DFT results

PBE predicts that trigonal AgCuCl<sub>2</sub> in P3m1 (remark: without LO-TO splitting) has a highest phonon wavenumber at q = 0 (without LO–TO splitting) of 238 cm^-1.